monoclinic In₆P₄SbAs (Pm); GGA-PBE (remark: doubtful: it includes the strain energy of another functional's geometry); energy of mixing from In3P2As and In3P2Sb in the Pm structure 3.719 meV/atom